{"compound": "K2NbBr4F2", "space_group": "C2/m", "method": "r2SCAN+rVV10", "average Bader charge of K [e]": 0.87, "average Bader charge of Nb [e]": 2.27, "average Bader charge of Br [e]": -0.65, "average Bader charge of F [e]": -0.71}